{"formula": "ordered In0.125Al0.875N", "sg": "Cm, #8", "case": "Ni interstitial defect (Ni_i), ordered alloy", "xc": "DD-RSH-CAM", "minimum Ni–N interatomic distance in charge state +2 [Å]": 2.02, "minimum Ni–N interatomic distance in charge state +1 [Å]": 1.89, "minimum Ni–N interatomic distance in charge state 0 [Å]": 1.95}
{"formula": "GaN", "case": "Ni dopant on a Ga site (NiGa)", "xc": "r2SCAN", "minimum Ni–N interatomic distance in charge state 0 [Å]": 1.94, "Ni dopant offset from the lattice site at q = 0 [Å]": 0.01, "minimum Ni–N interatomic distance in charge state -1 [Å]": 1.99, "Ni dopant offset from the lattice site at q = -1 [Å]": 0.07}
{"formula": "BN", "sg": "F-43m", "case": "Ni on B's site", "xc": "DD-RSH-CAM", "minimum Ni–N interatomic distance in charge state -2 [Å]": 1.83, "Ni dopant offset from the lattice site at q = -2 [Å]": 0.02}